Simulation summary

According to r²SCAN with HSE06 band edges, K on Ba's site in BaSi2O2N2 (Pbcn) (remark: further charges may be stable) has a no. of unpaired e⁻ (charge 0) of 1 and a no. of unpaired e⁻ (charge -1) of 0.00. According to r2SCAN, the (001) surface of Ca3Ti2O7 (I4/mmm) (ending in CaO over TiO2, from the bulk band edges) has an ionization energy of 4.70 eV. At the r2SCAN level, the Rh2MnGa(100) surface (Fm-3m, no. 225) (2 Rh termination above MnGa) shows an electron work function of 4.21 eV. At the r²SCAN with HSE06 band edges level, a Vac_Mg center in magnesium diselenite (Pbcn, no. 60) (at the defect's most favorable μ limit) shows a formation energy (charge +2, Fermi level at VBM) of 3.03 eV, a formation energy (charge +1, Fermi level at VBM) of 3.68 eV, a formation energy (charge 0, Fermi level at VBM) of 3.95 eV, a formation energy (charge -1, Fermi level at VBM) of 4.20 eV and a formation energy (charge -2, Fermi level at VBM) of 5.44 eV. At the HSE06 level, Ba on Hf's site in monoclinic HfO2 (P21/c) (remark: the host may rearrange around Ba_Hf(+1); a lower state of Ba_Hf(+1) may be missing; shallow levels aren't counted) shows a q_max (most positive stable charge) of 1 e. At the r2SCAN level, the (001) surface of Ba2SrB18 (P4/mmm) (ending in half a plane of Ba over B, 4 B, B and Ba and, on the other side, ending in half a plane of Ba over B, 4 B, B and Sr) shows an averaged surface energy E_surf of 2.45 J m⁻² and an average tensile surface stress (τ11 + τ22)/2 of 0.6 N/m. According to r2SCAN, a random alloy of Ta0.5Zr0.5Ir3 (Pm-3m) has a ΔEf of -0.79 eV atom⁻¹. According to r²SCAN+rVV10, the (110) surface of BaSrAs6 (Cm) (ending in As over 2 As, As and Sr and, on the other side, ending in Ba over As) has an averaged surface energy E_surf of 0.75 J m⁻² and an average tensile surface stress (τ11 + τ22)/2 of 0.8 N/m. According to r²SCAN+rVV10 with HSE06 band edges, a H_i center in ordered Hg0.5Zn0.5Te (P-4m2, no. 115) (remark: further charges may be stable) has a (+/-) CTL above the VBM of 0.87 eV and a (+/-) CTL below the CBM of 0.10 eV. At the r2SCAN level, Ba5In5O12 (P-1, no. 2) shows a ΔEf of -2.22 eV atom⁻¹. According to r²SCAN with HSE06 band edges, a Vac_Sc center in KScO2 (R-3m, no. 166) (at the defect's most favorable μ limit) has a ΔHf (EF = E_VBM + Eg/2) of 1.59 eV. According to r²SCAN+rVV10 with HSE06 band edges, interstitial Te in ScSbTe3 (Pnma) (remark: further charges may be stable) has a (0/2-) CTL above the VBM of 0.80 eV and a (0/2-) CTL below the CBM of 0.35 eV. At the r²SCAN with HSE06 band edges level, a Vac_O center in Ba4Nb2O9 (P63/m, no. 176) (most favourable growth environment for this defect, position 12i, (x, y, z) = (0.11, 0.36, 0.61)) (remark: further charges may be stable) shows a formation energy (charge +2, Fermi level at VBM) of -6.29 eV, a formation energy (charge +1, Fermi level at VBM) of -2.68 eV, a formation energy (charge 0, Fermi level at VBM) of 0.91 eV, a formation energy (charge -1, Fermi level at VBM) of 5.33 eV and a formation energy (charge -2, Fermi level at VBM) of 10.66 eV. At the r²SCAN+rVV10 level, SrCaCuAl (R3m) shows a ΔEf of -0.13 eV atom⁻¹. At the r²SCAN with HSE06 band edges level, a H_i center in ZnBeSe2 (I-42d, no. 122) shows a (+/-) CTL above the VBM of 1.63 eV and a (+/-) CTL below the CBM of 1.98 eV. At the r2SCAN level, the Zr6MnTe2(11-20) surface (P-62m, no. 189) (2 Zr termination above MnTe2 and, on the other side, Zr termination above 2 Zr) shows an averaged surface energy E_surf of 1.28 J m⁻² and an average tensile surface stress (τ11 + τ22)/2 of 0.5 N/m. At the r²SCAN+rVV10 level, the CrTa2Se6(40-1) surface (C2/m, no. 12) (Se termination above Ta) shows a specific surface energy of 0.33 J m⁻². According to HSE06, a nearest-neighbor N_O–P_Si pair in hafnon (hafnium silicate) (remark: N_O–P_Si(+6) may not be converged; the host may rearrange around N_O–P_Si(+6); N_O(+5) may not be converged; the host may rearrange around N_O(+5)) has an E_bind for N_O⁵⁺ + P_Si⁺ -> (N_O–P_Si)⁶⁺ (> 0 is attractive) of -1.40 eV. According to HSE06, a H_i center in HgCd2Te3 (Cmc21, no. 36) has a (+/0) CTL above the VBM of 1.06 eV and a (+/0) CTL below the CBM of 0.00 eV. At the r2SCAN level, the monoclinic yttrium oxide(20-1) surface (C2/m, no. 12) (O termination above O and 2 Y, from the bulk band edges) shows an EA of 1.94 eV. Experimentally, Y2O3 (Ia-3) has an electron affinity of 1.84 eV. At the r²SCAN+rVV10 level, the (10-11) surface of YAgTeS (R-3m) (ending in Te over Ag, from the bulk band edges) shows an EA of 3.80 eV. At the r2SCAN level, the A15 chromium(110) surface (Cr termination above Cr) shows an averaged surface energy E_surf of 3.84 J m⁻² and an average tensile surface stress (τ11 + τ22)/2 of 2.2 N/m. In the lab, Cr (bcc, Im-3m) shows a mean surface energy of 2.2 J/m². At the r2SCAN level, the (100) surface of BiInTaO6 (P42nm) (ending in O over 2 O) shows a shift of the outer O atoms toward the vacuum, relative to the slab midplane of -0.05 Å. According to HSE06, a Vac_Ge center in magnesium germanium nitride (I-42d, no. 122) has a (4+/3+) CTL above the VBM of 0.44 eV, a (4+/3+) CTL below the CBM of 3.52 eV, a (3+/2+) CTL above the VBM of 0.76 eV, a (3+/2+) CTL below the CBM of 3.20 eV, a (2+/+) CTL above the VBM of 1.35 eV and a (2+/+) CTL below the CBM of 2.61 eV. At the r2SCAN level, the strontium orthogermanate(010) surface (P21/c, no. 14) (half a plane of Sr termination above O, from the bulk band edges) shows an EA of 0.24 eV. According to r2SCAN, a dilute Te solute in V5Se4 (C2/m) (remark: it replaces Se) has a ΔH_sol at saturation of 0.05 eV and a solute relaxation volume of 6.0 Å³ per solute atom. At the DD-RSH-CAM level, a Nb_Hf center in perovskite strontium hafnium sulfide (Pnma, no. 62) shows a (+/0) CTL above the VBM of 1.44 eV, a (+/0) CTL below the CBM of 1.15 eV, a (0/-) CTL above the VBM of 1.88 eV, a (0/-) CTL below the CBM of 0.71 eV, a (-/2-) CTL above the VBM of 2.36 eV and a (-/2-) CTL below the CBM of 0.22 eV. According to r²SCAN+U+rVV10, MnF4 (Cmce) has a single-layer thickness (outermost atoms, center to center) of 2.95 Å, a bulk layer spacing d of 4.72 Å and a shortest interlayer contact distance d_min of 2.85 Å. According to r²SCAN+rVV10 with HSE06 band edges, a Vac_Zr center in CsKZrS3 (C2/c, no. 15) (at the defect's most favorable μ limit) (remark: further charges may be stable) has a formation energy (charge -2, Fermi level at VBM) of 5.47 eV, a formation energy (charge -3, Fermi level at VBM) of 8.47 eV and a formation energy (charge -4, Fermi level at VBM) of 11.17 eV. According to r²SCAN with HSE06 band edges, a F_O center in SrTe3O8 (P42/m, no. 84) (Wyckoff 8k, (x, y, z) = (0.19, 0.59, 0.19), lowest defect E_f over the allowed chemical potential range) has a formation energy (charge +1, Fermi level at VBM) of -1.31 eV, a formation energy (charge 0, Fermi level at VBM) of 1.52 eV and a formation energy (charge -1, Fermi level at VBM) of 3.53 eV. According to r²SCAN with HSE06 band edges, a Zr_Sc center in thortveitite (scandium disilicate) (C2/m, no. 12) has a no. of unpaired e⁻ (charge +1) of 0.00 and a no. of unpaired e⁻ (charge 0) of 1. According to r2SCAN, the rubidium tungstate(001) surface (C2/m, no. 12) (2 O termination above W, from the bulk band edges) has an EA of 1.98 eV.